* Eu2MgB2O6 (R-3m): PBE+U enthalpy of formation -3.15 eV atom⁻¹